{"formula": "Cu3PS4", "sg": "I-42m", "xc": "HSEsol", "magnetic moment [μB per atom]": 0.00}
{"formula": "LiAsSeS", "sg": "#9", "xc": "HSE06", "computed band gap [eV]": 1.09}
{"formula": "GdHg3", "sg": "Pm-3m", "xc": "r2SCAN", "largest atomic moment [μB]": 7.40, "magnetisation [T]": 0.00, "size of the spin polarisation at Fermi level [%]": 0.0, "lead of parallel spins over the best other order [meV per magnetic atom]": -28.3}
{"formula": "NdAl3C3", "sg": "R3m", "xc": "r²SCAN+rVV10", "density [g/cm³]": 4.71}
{"formula": "sodium hexafluorohafnate(IV) (Na2HfF6)", "sg": "#146", "xc": "an optimally tuned hybrid with spin-orbit coupling", "computed band gap [eV]": 13.02}
{"formula": "SrHgO2", "sg": "#166", "xc": "r²SCAN+rVV10", "density [g/cm³]": 6.69, "energy above competing phases [meV/atom]": -131, "cohesive energy [eV/atom]": 3.97}
{"formula": "orthorhombic neodymium manganite", "xc": "r2SCAN", "formation energy [eV per atom]": -2.96}
{"formula": "Y3Co4B4N3", "sg": "#139", "xc": "PBE", "formation energy [eV per atom]": -0.96}